Computed values

When Cl$_2$HTl (space group P2$_1$/m) is calculated with r²SCAN+rVV10 (remark: doubtful: it relaxed to a cell whose proportions differ from the given one's by over 8%), the bulk modulus is 13 GPa.